- (100)-oriented theta-aluminum(III) oxide surface (C2/m), slab thickness = 11.5 Å: DFT (PBEsol) EA 2.7 eV; vs measured: Al2O3 (phase not stated): electron affinity = 1.92 eV
- O2PbSn (Pmma), atomically thin sheet, number of layers: 1: r2SCAN+rVV10 EA 1.9 eV
- (110)-oriented PbSe5Sn4 surface (I4/mmm), slab thickness = 9.0 Å: DFT (PBE) EA 3.8 eV
- Mg2CdZnO4 (R3m), (11-20) surface, 4.7 Å film: PBE+D3(BJ) EA 3.9 eV
- 4H-Ge (P63/mmc), (0001) surface, 13.4 Å film, hydrogen-capped: rSCAN EA 3.9 eV
- 1T-PtSe2 (P-3m1), sheet, 1 layer: DFT (PBE) EA 4.3 eV
- arsenic (As), selenium on a lattice site (Se_As) in a sheet, in-plane ε_xx = ε_yy = +2%, 1/32 substitution: HSE06+D3(BJ) EA 3.8 eV
- (100)-oriented Al2As5Ga2In surface (I-4m2), slab thickness = 6.1 Å: DFT (PBEsol) EA 5.0 eV
- BiInSe2Te (R3m), sheet, 2 layers: optB88-vdW (remark: doubtful) EA 5.1 eV
- In2AlP2As (P3m1), (11-20) surface, 8.2 Å film: RPBE EA 3.8 eV
- (110)-oriented Hg2SeTe surface (Pmc2_1), slab thickness = 7.8 Å: DFT-LDA EA 4.7 eV
- Cl6PbTi (R3), atomically thin sheet, 2 monolayers: DFT-LDA (remark: doubtful: the cells may differ in a second way, such as a distortion that only some of them made, so their differences needn't come from the stated change) EA 5.9 eV
- Pb2SeTe, atomically thin sheet: DFT (PBEsol) EA 3.6 eV
- (110)-oriented beta-carborundum surface, H-terminated 18.6 Å slab: HSE06 hybrid DFT EA 3.2 eV
- rutile SnO2 (P42/mnm), (110) surface, 16.8 Å film: DFT (PBEsol) EA 6.7 eV; vs measured: SnO2 (P42/mnm): electron affinity = 4.9 eV
- (001)-oriented baddeleyite-type hafnium(IV) oxide surface, slab thickness = 10.5 Å: r2SCAN meta-GGA (remark: doubtful: a label or description may not fit the structure that was computed) EA 2.8 eV; vs measured: HfO2 (phase not stated): electron affinity = 2.5 eV
- ZnGeN2 (P21/c), (010) surface, 15.9 Å film: HSE06@PBE EA 3.9 eV
- (110)-oriented vacancy-ordered double perovskite cesium chlorostannate surface (Fm-3m), slab thickness = 3.7 Å: DFT (PBEsol) EA 3.9 eV
- Br6GeMg (R3), atomically thin sheet, 2 monolayers: PBEsol+D3(BJ) (remark: doubtful) EA 5.5 eV
- brookite TiO2 (Pbca), (010) surface, 9.3 Å film: DFT (PBE) EA 5.3 eV; vs measured: TiO2 (rutile, P42/mnm): electron affinity = 4 eV (single crystal, vacuum-reduced n-type, derived using Au work function 4.9 eV, Au Schottky barrier height)
- 2H-SnS2 (P-3m1), sheet, 5 layers: vdW-DF-cx EA 5.4 eV; vs measured: SnS2 (P-3m1): electron affinity = 4.16 eV (single crystal, 300 K, slight surface contamination, possible band bending, XPS and IPES)
- gallium mononitride (GaN), (10-10) thin film, around 14 Å in thickness: r2SCAN meta-GGA EA 3.9 eV
- InSbSe3 (R3m), atomically thin sheet, 2 monolayers: HSE06@PBE (remark: doubtful) EA 5.1 eV
- (11-20)-oriented STeZn2 surface (R3m), slab thickness = 4.0 Å: DFT (PBEsol) EA 3.1 eV
- magnesium monoxide (MgO), (110)-oriented surface, slab thickness = 4.5 Å: PBEsol+D3(BJ) EA 3.3 eV; vs measured: MgO (rocksalt, Fm-3m): electron affinity = 0.85 eV (300 K)
- GaAlNP (P3m1), (11-20) surface, 3.5 Å film: r2SCAN meta-GGA EA 3.0 eV
- (11-20)-oriented Ge2Si3Sn surface (P3m1), H-terminated 4.0 Å slab: DFT (PBE) EA 2.9 eV
- (11-20)-oriented AlBNSb surface (R3m), slab thickness = 6.8 Å: DFT (PBEsol) EA 4.1 eV
- wurtzite MgS (P63mc), (10-10) surface, 3.5 Å film: DFT (PBEsol) EA 2.8 eV
- rhombohedral chromic bromide, atomically thin sheet, number of layers: 1: vdW-DF2 EA 5.2 eV
- Ga3AlN4 (P3m1), (11-20) surface, 8.0 Å film: HSE06@PBE EA 3.6 eV
- LaLuO3, (11-20) film, about 8 Å thick (on the ordered crystal's own axes), with Al for the outermost La: DFT (PBE) EA 3.0 eV